Calculated properties

Within DFT-r2SCAN, LaPd2Sn2 (space group #139) is found to have a mean Bader charge (La) of 1.61 e, a mean Bader charge (Pd) of -0.79 e and a mean Bader charge (Sn) of -0.02 e.
Within DFT-r2SCAN, Y3FeAg (space group #11) is found to have a mean Bader charge (Y) of 1.25 e, a mean Bader charge (Fe) of -1.67 e and a mean Bader charge (Ag) of -2.08 e.
Ca4Sb3 (space group #55) was studied in r2SCAN+rVV10, where its mean Bader charge (Ca) equals 1.39 e and its mean Bader charge (Sb) equals -1.85 e.
K3Sc2SbTe6 (space group #12) was studied in r2SCAN+rVV10, where its mean Bader charge (K) equals 0.78 e, its mean Bader charge (Sc) equals 1.72 e, its mean Bader charge (Sb) equals 0.76 e and its mean Bader charge (Te) equals -1.09 e.
Within DFT-r2SCAN, BaY3(BO3)4 (space group #155) is found to have a mean Bader charge (Ba) of 1.66 e, a mean Bader charge (Y) of 2.32 e, a mean Bader charge (B) of 2.42 e and a mean Bader charge (O) of -1.53 e.
Within DFT-r2SCAN, W6B4C (space group #55) is found to have a mean Bader charge (W) of 0.88 e, a mean Bader charge (B) of -0.89 e and a mean Bader charge (C) of -1.71 e.
AgAlTeS (space group I212121) was studied in r2SCAN+rVV10, where its mean Bader charge (Ag) equals 0.31 e, its mean Bader charge (Al) equals 2.20 e, its mean Bader charge (Te) equals -1.10 e and its mean Bader charge (S) equals -1.41 e.
Within DFT-r2SCAN, La2Ir4GaSi3 (space group P-4m2) is found to have a mean Bader charge (La) of 1.62 e, a mean Bader charge (Ir) of -1.52 e, a mean Bader charge (Ga) of 0.50 e and a mean Bader charge (Si) of 0.78 e.
NiPd2Sb2 (space group #72) was studied in DFT-r2SCAN, where its mean Bader charge (Ni) equals -0.17 e, its mean Bader charge (Pd) equals -0.32 e and its mean Bader charge (Sb) equals 0.41 e.
ZrRuRhIn (space group #216) was studied in DFT-r2SCAN, where its mean Bader charge (Zr) equals 1.66 e, its mean Bader charge (Ru) equals -0.98 e, its mean Bader charge (Rh) equals -1.07 e and its mean Bader charge (In) equals 0.38 e.
PtAg3Au12 (space group #123) was studied in DFT-r2SCAN, where its mean Bader charge (Pt) equals -0.11 e, its mean Bader charge (Ag) equals 0.30 e and its mean Bader charge (Au) equals -0.07 e.
KAlF4 (space group #11) was studied in DFT-r2SCAN, where its mean Bader charge (K) equals 0.91 e, its mean Bader charge (Al) equals 2.65 e and its mean Bader charge (F) equals -0.89 e.